First-principles data

Compound & Symmetry & System & Functional & Integrated spin density summed over all Ga sites [electrons] & Integrated spin density summed over all N sites [electrons] & Integrated spin density summed over all Pd sites [electrons] \\
\hline
wurtzite gallium mononitride & P6$_3$mc & substitutional Pd impurity at the Ga site, charge state -1, S = 1, approximately Cs symmetry & HSE06 hybrid DFT & 0.05 & 0.74 & 1.21 \\